a polar o-phase (Pca21) HfO$_{2}$ (011) film with 8 layers of metal ions and vacuum on both sides (polar axis c, with 2 H2O taken up on each face per 37 Å² cell) was studied in r²SCAN+rVV10 (remark: this method missed its lab check; includes the effect of the field from its faces' net charge; rough, as the bare film leaves this phase), where its energy change from the bare film (per H2O taken up, negative if favorable) equals -1.434 eV.

The reaction Si-O + H2O → Si-OH + H-O of one molecule with one Si-O bond in vitreous CaMgSi$_{2}$O$_{6}$ (at one 1.59 Å bond picked as typical, with the attacked Si bonded to 4 O, and the leaving O to 1 Si and 2 Ca at angles of 129° and 130° to the bond) was studied in PBE0-D3(BJ) on r²SCAN+rVV10 geometries (remark: the same calculation in r2SCAN+rVV10 missed its lab check on reaction energies; a learned potential made the glass; other bonds change too; the search is unsure in glasses with a metal; the attacked bond doesn't fully break), where its reaction energy (from the free gas and the empty glass, negative if favourable) equals 0.35 eV.

cyclo[C(CH$_{2}$CH$_{3}$)(O)CHCHCHCH]* → EtCp* + O* on Ir(111) was studied in r²SCAN+rVV10//rev-vdW-DF2 (remark: not checked against measurements), where its reaction energy (each species adsorbed separately) equals -0.52 eV.

The (In$_{Si}$–V$_{Si}$) defect complex in diamond cubic silicon (charge -1, spin 1, about D3d symmetry, nucleus: Si with 3 Si at 2.35 to 2.39 Å and 1 In at 2.83 Å, with the most spin, mean of 6 alike) was studied in r²SCAN on HSE06 geometries (remark: the isotropic part lacks core polarization), where its isotropic ²⁹Si hyperfine coupling a equals -96.9 MHz and its axial ²⁹Si hyperfine coupling b (A∥ = a + 2b) equals -10.6 MHz.

Within optB88-vdW//rev-vdW-DF2, the reaction CCHCCH2O* + O* → CCHCCHO* + OH* on Ru(10-11) (remark: the same calculation in rev-vdW-DF2 missed its lab check) is found to have an activation barrier from the separately adsorbed reactants of 1.62 eV.

Within r²SCAN+rVV10, AlMeCl2 adsorbed on bare RuAl(110) (coverage 1.00 per nm², intact) (remark: this method missed its lab check; counts from the monomer, though the vapour can be largely dimers; at best metastable, as a reacted form is lower in r2SCAN+rVV10) is found to have an adsorption energy (negative if bound) of -2.40 eV.

The reaction HfCp(NMe2)3 → C11H22HfN3* + H* (by C-H scission; HfCp(NMe2)3 = (cyclopentadienyl)tris(dimethylamido)hafnium) at a full inhibitor layer of bis(dimethylamino)dimethylsilane (bound by SiMe2(NMe2)2 → SiC4H12N* + C2H6N*; 1.3 per nm²) on bare tungsten(110) (1.48 nm² cell) was studied in optB88-vdW//r²SCAN+rVV10 (remark: not checked against measurements; the inhibitors move aside, over an unknown barrier), where its transition-state energy (relative to the separated reactants) equals 0.68 eV, its activation barrier (from the adsorbed state) equals 1.57 eV, its shift of the transition-state energy by the inhibitor (inhibited less uninhibited surface, each at its best site) equals 3.20 eV and its reaction energy (from the separated reactants to the adsorbed products) equals -0.11 eV.

An In atom (bonded to 6 O at 2.12 to 2.32 Å) in InGaZnO$_{4}$ quenched into the amorphous state at 270 K ps⁻¹ (defect-free, quenched sample 7) was studied in LAK on r²SCAN geometries (remark: such values missed their lab check, which had only other elements; a learned potential made the glass), where its quadrupole coupling C_Q of ¹¹⁵In equals 211 MHz.

Within r2SCAN, an O atom (bonded to 4 In; 3.14 Å from the defect) at an O vacancy (charge 0; the missing O was bonded to 3 In; nearest metals In at 1.9 Å, In at 2.4 Å, In at 3.1 Å, In at 3.7 Å and In at 3.8 Å) in amorphous In2O3 (remark: such values missed their lab check; a learned potential made the glass; the structure isn't a minimum in HSE06; it may ionize in a larger cell; includes a lasting rearrangement of the glass) is found to have a quadrupole coupling C_Q of ¹⁷O of -2.02 MHz and a field-gradient asymmetry η of 0.88.

zinc-blende-type AlN alloyed with Dy at a cation fraction of 33.3% (stress-free, one quasi-random Al32Dy16N48 cell) was studied in HSE06 on r²SCAN+rVV10 geometries (remark: not checked against measurements; 4f levels left out), where its highest filled level relative to the wurtzite phase's (aligned at the anions) equals -0.05 eV and its lowest empty level relative to the wurtzite phase's (aligned at the anions) equals -0.20 eV.

Within B2GP-PLYP-D3(BJ)//ωB97X-D3(BJ), the gas-phase dissociation Co(CO)2(NO) → Co(CO)(NO) + CO (remark: not checked against measurements) is found to have a bond dissociation energy at 0 K of 1.43 eV.

fcc rhodium (100) surface beneath a thin melt-quenched layer of TiN (layer of 43 atoms per nm², mean of 2 samples, 116 Å² surface cell) was studied in r2SCAN (remark: a learned potential made the layer), where its mean Rh-N bond length between added atoms and the substrate equals 2.09 Å and its mean Rh-Ti bond length between added atoms and the substrate equals 2.77 Å.

A vacancy of Si in HfSiO4 (I41/amd) (charge +1, spin 3/2, about Cs symmetry, nucleus: Si with 5 O at 1.65 to 1.78 Å, part of the defect, 3.28 Å from the atom with the most spin) was studied in r²SCAN on HSE06 geometries (remark: this charge is never the stable one; a lower, rearranged state exists; the state is in doubt; the ground state is unsure; the isotropic part lacks core polarization), where its isotropic ²⁹Si hyperfine coupling a equals 8.79 MHz and its axial ²⁹Si hyperfine coupling b (A∥ = a + 2b) equals -0.18 MHz.

The C$_{i}$ defect in rhombohedral yttrium oxyfluoride was studied in r2SCAN, where its Bader charge of the C atom (defect charge +4) equals 2.28 e, its Bader charge of the C atom (defect charge +2) equals 1.00 e, its Bader charge of the C atom (defect charge +1) equals 0.39 e and its Bader charge of the C atom (defect charge 0) equals -0.14 e.

the aqueous oxidation of the Si-H bond of Si(OSiH3)3-H (a cluster model of silicon's native oxide) by H2O2 with H3O⁺ (3 further explicit waters, etchant at 1 mol/L, its parts already together, multistep oxidation) was studied in LC-ωPBE-D3(BJ)/SMD//B3LYP-D4 (remark: this method missed its lab check), where its Gibbs energy of the reactant complex relative to the separated reactants (25 °C) equals 29.2 kJ/mol, its Gibbs energy of the first transition state relative to the separated reactants (Si-O forms and 2 H transfers, 25 °C) equals 85.2 kJ/mol, its Gibbs energy of the intermediate relative to the separated reactants (adduct, 25 °C) equals 78.2 kJ/mol, its Gibbs energy of the second transition state relative to the separated reactants (H-O forms, Si-H breaks, O-O breaks and 2 H transfers, 25 °C) equals 133.4 kJ/mol and its Gibbs energy of the product complex relative to the separated reactants (25 °C) equals -443.1 kJ/mol.

the gas-phase reaction CoHCl → Co + HCl was studied in transition-state theory on ωB97M-V//PBE0-D3(BJ) (remark: not checked against measurements), where its log10 of the high-pressure rate constant in s⁻¹ (200 °C) equals -11.2, its log10 of the high-pressure rate constant in s⁻¹ (300 °C) equals -6.9 and its log10 of the high-pressure rate constant in s⁻¹ (400 °C) equals -3.9.

Within r²SCAN+rVV10, the reaction AsH3(g) + H* → AsH2* + H2(g) (exchange with a surface group; the molecule's H atom bonds to the surface group's H atom, and the rest of the molecule stays on the surface) at a surface P atom on H-terminated In$_{0.5}$Ga$_{0.5}$P(001)-(2×2) (one H on each dimer, 1.28 nm² cell) (remark: not checked against measurements; one random arrangement of the alloy) is found to have an activation barrier (from the adsorbed state) of 1.37 eV, a transition-state energy (relative to the separated reactants) of 1.04 eV, a reverse barrier (from the adsorbed products) of 0.67 eV and an overall barrier (largest rise from any state to a later one, desorption included) of 1.37 eV.

the 6-cation-layer brookite TiO$_{2}$(100) slab in vacuum (indexed on a 9.2 × 5.4 × 5.1 Å cell, with 3 H2O taken up on each face per 28 Å² cell) was studied in r²SCAN on r²SCAN+rVV10 geometries (remark: not checked against measurements; these methods wrongly put other TiO2 phases below rutile), where its energy relative to the bulk rutile (P42/mnm) phase and free H2O at 0 K equals -189.8 meV per cation and its energy of the crystal that it was cut from relative to the bulk rutile (P42/mnm) phase equals -28.7 meV per cation.

Within PBEsol, TiO$_{2}$ in the rutile structure with Ce occupying 3 of the Ti sites in 8 formula units (one quasi-random cell, stress-free, space group C2, the ideal rutile cell's axes a ≤ b) (remark: not checked against measurements; the cell is polar, so this may be a frozen ferroelectric's response; undoped rutile TiO2 comes out much too soft; includes local shifts around the defects) is found to have an ionic polarization from formal charges of 20.9 μC/cm².

Within rev-vdW-DF2, an ordered monolayer of the silanetriol C4H12O3Si (O-H* + R-Si(OH)3 → O-Si(OH)2R* + H2O, R = butyl) on β-Si3N4(0001) with 6.0 OH and 6.0 NH per nm² (4 molecules per nm², 2 per cell) (remark: this kind of calculation missed its lab check; such changes were mostly too negative; the silanes aren't cross-linked) is found to have a change in work function on coating (the step in the vacuum level, with no band bending) of -1.65 eV.

the saddle point for the gas-phase WOF$_{4}$ + BH$_{3}$ → WH(BH$_{2}$O)F$_{4}$ addition (singlet path, step 2 of 2) was studied in ωB97X-D3(BJ), where its magnitude of the imaginary frequency equals 99 cm-1 and its total Hirshfeld charge on the first reactant's atoms equals -0.06 e.

Within r2SCAN, an In atom (bonded to 6 O at 2.07 to 2.31 Å) in amorphous InGaZnO_x (In/Ga/Zn molar ratio 2/2/1) (defect-free, quenched sample 5) (remark: such values missed their lab check, which had only other elements; a learned potential made the glass) is found to have a quadrupole coupling C_Q of ¹¹⁵In of -200 MHz and a field-gradient asymmetry η of 0.73.

Within r2SCAN, an O atom (bonded to 1 In and 2 Zn; 3.48 Å from the defect) at an O vacancy (charge +2; the missing O was bonded to 1 In and 3 Zn; nearest metals Zn at 2.0 Å, Zn at 2.2 Å, Zn at 2.5 Å, In at 2.6 Å and Zn at 3.4 Å) in amorphous In-Zn-O with In:Zn = 1:1 (remark: not checked against measurements; a learned potential made the glass; without the cell's charged background, about 0.2 eV higher per unit of positive charge; with the core hole its sign may differ) is found to have an initial-state O 1s binding-energy shift (relative to its element's mean in the defect-free film) of 0.18 eV and an initial-state O 1s binding-energy shift (relative to the same atom without the defect) of 0.27 eV.

A surface Y atom (bonded to 5 O; 1.2 Å below the surface's top heavy atom; one of 3 alike) of (111) facet of Y$_{2}$O$_{3}$ in the bixbyite structure, hydroxylated to 3.1 bridging OH per nm² was studied in r²SCAN ΔSCF on r²SCAN+rVV10 geometries (remark: its lab check passed, but had no case like this; less sure for a transition metal in a compound), where its core-level Y 3d5/2 binding-energy shift (relative to the substrate's own line) equals 0.10 eV, its initial-state part of the Y 3d5/2 shift (relative to the substrate's own line) equals 0.06 eV and its final-state (screening) part of the Y 3d5/2 shift (relative to the substrate's own line) equals 0.04 eV.

A Zn atom (bonded to 4 O; 2.51 Å from the defect) at interstitial H (charge +1; as a hydroxyl; nearest metals Ga at 2.4 Å, Zn at 2.5 Å, Zn at 2.6 Å, Ga at 2.8 Å and Zn at 3.1 Å) in amorphous Ga-Zn-O with Ga:Zn = 1:2 was studied in LAK on r²SCAN geometries (remark: such values missed their lab check; a learned potential made the glass), where its quadrupole coupling C_Q of ⁶⁷Zn equals -18.9 MHz.

the aqueous cleavage of the Si-Si bond of Si(SiH3)2(OH)-SiH3 (a cluster model of silicon) by water (6 further explicit waters, in pure water, associative path) was studied in ωB97M-V/C-PCM//B3LYP-D4 (remark: this method missed its lab check), where its Gibbs energy barrier at 25 °C (largest rise from the reactants or any minimum reached first) equals 102.9 kJ/mol and its log10 of the Eyring rate per bond in s⁻¹ (25 °C, in pure water) equals -5.2.

Within one-shot HSE06 on r²SCAN+rVV10 orbitals and geometries, a (11$\bar{2}$0)-cut slab of B4 (wurtzite, P63mc) ZnO with 3 cationic layers and vacuum on both sides (bare) (remark: not checked against measurements) is found to have a surface energy (mean of both faces) of 1.08 J/m² and an energy relative to the bulk wurtzite (P63mc) phase of 654.6 meV per cation.

Within optB88-vdW on rev-vdW-DF2 geometries, an ordered monolayer of the thiol C8H18S (R-SH → RS* + ½ H2, R = octyl) on (111) face of bare silver (remark: not checked against measurements; without the metal adatoms that real thiolates bind; a small difference, which magnifies errors) is found to have a reaction energy per added molecule (on going from 3.97 to 4.63 per nm², negative if favourable) of -1.8 eV and a reaction energy per added molecule (on going from 4.63 to 5.56 per nm², negative if favourable) of -1.3 eV.

V_O with 2 N substituting for 2 adjacent O, near the amorphous SiO$_{2}$/amorphous InGaZnO$_{4}$ interface (1.3 Å into the amorphous InGaZnO4 from interface 1) was studied in r2SCAN (remark: one site in one model; the glass itself may hold the carrier; the defect moves or rebonds away from this site; a nearby site is lower; a lower state of another sort isn't counted; includes a wider rearrangement of the stack; an unsure charge correction; the same calculation in HSE06 missed its lab check), where its transition level above valence band of amorphous InGaZnO4 (+4/+3) equals 0.52 eV.

Within LAK ΔSCF on r²SCAN geometries, a Hf atom (bonded to 5 O at 2.05 to 2.15 Å; 2.2 Å from the defect's centre; 2.8 Å into the amorphous HfO2 from the electrode's outer plane) at an O vacancy (1.8 Å into the amorphous HfO2 from the electrode's outer plane) in a stack of metal-insulator-metal stack (amorphous HfO$_{2}$, Ti$_{3}$AlC(001) electrodes) (remark: atoms' shifts narrowly missed their lab check; one small model of the interface; the stack's own moments are left out; without the defect, a final state screened by an electron from the metal, up to 1 eV under the poorly screened one; a final state screened by an electron from the metal, up to 1 eV under the poorly screened one; the frozen core made Hf's shifts 21% too large in test molecules) is found to have a core-level Hf 4f binding-energy shift (relative to the same atom without the defect) of -0.32 eV.

Within HSE06 (partly with r²SCAN force constants) + T-matrix and Boltzmann transport, the Br$_{O}$ defect in MgO (magnesium oxide) (Fm$\bar{3}$m, No. 225) (charge +1, no free-carrier scattering, 1e20 defects/cm³) (remark: the same calculation in r2SCAN missed its lab check on dopants that give free carriers; the defect's scattering is probably a little low) is found to have a reduction of the lattice thermal conductivity at 300 K of 30 % and an added thermal resistivity at 300 K of 7.7 m K/kW.

Within ωB97M-V//ωB97X-D3(BJ), the gas-phase dissociative ionization e⁻ + Ti(OtBu)2 → Ti(OtBu)⁺ (rearranged) + OtBu + 2 e⁻ (remark: not checked against measurements) is found to have a thermochemical threshold energy at 0 K of 11.00 eV.